| compound | space group | functional | calculated band gap [eV] |
|---|---|---|---|
| K₂LuScS₄ | P2/c, No. 13 | HSE | 3.04 |
| NaBP2O7 | Aem2 | HSE | 7.77 |
| Hg4H2ClF2 | P-1 | r²SCAN+rVV10 | 0.00 |
| Ca₃PN | R3̄c, No. 167 | r²SCAN | 1.40 |